trigonal Ge2Ga2Se5 (space group P-3m1, trigonal) / vdW-DF-C09 / formation energy: -0.4 eV/atom
tetragonal MgMnRu4Ga2 (space group P4/mmm, tetragonal), P4/mmm atomic arrangement with 100% mixed pairs / OFR2 / net magnetic moment: 0.2 μB/atom
monoclinic Cu4Zn2SiGeS8 (space group C2, monoclinic), +3% [010] uniaxial strain / HSE06 / lattice constant a: 7.446 Å / lattice constant b: 10.77 Å / lattice constant c: 7.452 Å / density: 4.123 g/cm³ / mean distance to the nearest neighbour: 2.241 Å / shortest distance from S to its first shell of neighbours: 2.149 Å
tetragonal WMoGeSi3 (space group P4mm, tetragonal), +2.25% biaxial strain parallel to (001) / LDA / density of states within about 0.2 eV of the Fermi level: 0.113 states/eV per atom
cubic Na3TeF (space group Pm-3m, cubic) / LMBJ / hole mass (harmonic mean over directions): 1.162 m_e
CsLaTi2O6 (space group P4/mmm) / SevenNet-0 (machine-learned potential) / formation energy: -3.0 eV/atom
Mg5RhAg (space group P4/mmm) / r²SCAN / bulk modulus: 60 GPa
Hf2WPt (space group P4/mmm) / LDA / density of states within about 0.2 eV of the Fermi level: 0.658 states/eV per atom / mean Fermi velocity: 4.584 10⁵ m/s